Compound  System  Functional  Remark  Segregation-induced change in GB specific resistance [fΩ m²]  AR [fΩ m²]  Average electron reflection coefficient [%]  Ballistic Landauer conductance per unit area [×10¹⁵ S/m²]
Ni solute at the Σ9 (221)[1-10] STGB in fcc Rh  taking the place of rhodium atoms, 1.15 solute atoms per square nanometre  r²SCAN + Landauer transport  this method missed its lab check on pure metals' clean boundaries; what a magnetic solute adds depends strongly on the functional; the functionals differ on the solute's moment; may not be converged  0.028  0.432  49.4  1.142
L1₂ Al3Sc Σ3 (112)[1-10] symmetric tilt grain boundary with Ru replacing Sc  0.61 at/nm² of solute  LAK + Landauer transport  the same calculation in r2SCAN missed its lab check on pure metals' clean boundaries; may not be converged  0.21  1.99  52.7  0.2653